First-principles data

Task: estimate the DFT-PBE result for BeZn3Hg3S7 in #160.
Answer: theoretical band gap 0.4 eV